Calculated properties

crystal & system & method & remark & ground-state Bader charge of Hf [e] & Bader charge of Hf with the core hole (hole charge included) [e] & Hf atomic spin moment (ground state) [μB] & Hf local magnetic moment (spin part, with core hole) [μB] & extra electrons in the adsorbate's Bader volumes with the core hole relative to the ground state (overestimate of charge transfer) \\
\hline
OH-terminated m-HfO$_2$($\bar{1}$11) (terminal OH: 2.3 nm⁻², bridging OH: 2.3 nm⁻²) & Hf atom (in C6H17HfN3; bonded to 3 N and C, and to 2 O of the surface) of the adsorbed product of the step O-Hf(NMe2)3* + O → O-Hf(NMe2)2(NMeCH2)* + OH (earlier: Hf(NMe2)4 binds at O-H and loses NMe2 as HNMe2), at a coverage of 0.76/nm² & r²SCAN on r²SCAN+rVV10 geometries & the product may have lower forms & 2.40 & 2.41 & 0.07 & 0.16 & 0.36 \\